Crystal	Symmetry	System	Theory	E_vac − E_F [eV]
Mo6Ag	Fmmm	(010) surface, 11.0 Å film	PBEsol	4.65